1. clean TiN(100) surface, bis(ethylcyclopentadienyl)ruthenium adsorbed on a full inhibitor layer of 3-hexyne (bound by hexyne → C6H9* + ½ H2; 2.8 per nm²), less one molecule per cell,, 1.78 nm² supercell: r2SCAN+rVV10 (remark: its electronic state is in doubt) shortest distance from the molecule's H to the surface's Ti 2.81 angstrom, height of the precursor's Ru relative to the undisturbed layer's topmost non-H atom 0.2 angstrom, net charge of the adsorbed molecule by Bader charge analysis -0.02 e
2. a-TiO2 slab with 4.1 surface OH per nm², tetrakis(dimethylamido)hafnium adsorbed on a full inhibitor layer of bis(dimethylamino)dimethylsilane (bound by SiMe2(NMe2)2 + H* → SiC4H12N* + C2H7N; 2.0 per nm²), 1.46 nm² supercell: r2SCAN+rVV10 (remark: one patch of a glass that a learned potential made) shortest distance from the molecule's H to the surface's Ti 3.01 angstrom, height of the precursor's Hf relative to the undisturbed layer's topmost non-H atom 0.9 angstrom, net charge of the adsorbed molecule by Bader charge analysis 0.03 e